DFT results

When F8Rb3V in No. 186 is calculated with r2SCAN, the net spin moment is 0.00 μ_B/atom.

When CdMnSeTe in No. 8 ((001) plane strained biaxially by -1%) is calculated with PBEsol, the net spin moment is 1.25 μ_B/atom.